First-principles data

r2SCAN predicts that PtAl2 in Fm-3m (fluorite-type structure, in tension along [110], other stresses relaxed) (remark: past the first instability in r2SCAN) has a minimum eigenvalue of the acoustic tensor at 20% tensile strain of -5.2 GPa.